Simulation summary

- zirconium trialuminide (I4/mmm), C_i-v_Al pair, vacancy on the 4e Al site, in a hole beside the vacant site, D023 structure: r²SCAN (remark: not checked against measurements) formation energy relative to that of off-center C on Al's site, at the 4e Al site -0.40 eV, formation energy relative to that of C's most stable site (extreme Al-rich limit, where a native defect costs no energy) 1.84 eV, formation energy relative to that of C's most stable site (extreme Zr-rich limit, where a native defect costs no energy) 0.81 eV, formation energy relative to that of C's most stable site (chemical potentials midway between their two extremes) 1.28 eV